Calculated properties

r2SCAN meta-GGA predicts that TaWIr6 intermetallic (space group No. 123) has a DOS near EF (about ±0.2 eV) of 0.393 states/eV per atom. PET-MAD-S 1.6+D3(BJ) (machine-learned potential) gives SiC2N4 (space group Pn-3m) a lowest q = 0 optical phonon frequency ν_opt (minus sign if imaginary) of -78.09 1/cm.